Computed values

tetragonal CHfNV [I4̄m2, No. 119]
functional: MACE-MPA-0 (machine-learned potential)
remark: without LO-TO splitting
maximum zone-center phonon frequency (no LO-TO splitting): 669 cm^-1

orthorhombic CdMgSe₄Zn₂ [Amm2, No. 38]
functional: DFT (r2SCAN)
remark: without LO-TO splitting
maximum zone-center phonon frequency (no LO-TO splitting): 298 cm^-1

CuZnAl4 [I41/amd]
functional: SevenNet-0 (machine-learned potential)
lowest optical phonon frequency at Γ (imaginary shown as negative): 93.66 cm^-1

monoclinic GeSi [P2₁, No. 4], -3% uniaxial strain along [100], other dimensions held
functional: DD-r²SCANH
calculated lowest direct bandgap: 1.262 eV

rhombohedral As₃Ga₈PSb₄ [R3m, No. 160]
functional: PET-MAD-S 1.6 (machine-learned potential)
C44: 32.85 GPa
ν_VRH: 0.240
empirically predicted hardness H_V: 5.466 GPa
longitudinal sound velocity v_l (polycrystalline): 4.467 km s⁻¹
shear sound speed (polycrystalline): 2.614 km s⁻¹
Debye temperature from elastic wave velocities: 293.2 K

trigonal AsLaZn [P3m1, No. 156], on the lattice of LaAuAs
functional: DFT-PBEsol
average distance from each atom to its closest neighbor: 2.748 angstrom
average distance from the Zn site to its 3 nearest neighbors: 2.545 angstrom

NbRuMo2 [Imm2]
functional: PET-OMAD-S (machine-learned potential)
isotropic shear modulus μ (Hill approximation): 84.38 GPa
Young's modulus E in the Hill approximation: 227.1 GPa
ν_VRH: 0.345
longitudinal sound velocity v_l (polycrystalline): 5.856 km s⁻¹
shear sound speed (polycrystalline): 2.846 km s⁻¹
Debye temperature from elastic wave velocities: 382.9 K

hexagonal chromium disilicide, -3% biaxial strain in the (0001) plane
functional: DFT (LDA)
total energy per atom referenced to zero strain: 32.53 meV/atom
average in-plane stress (tensile positive): -16.47 GPa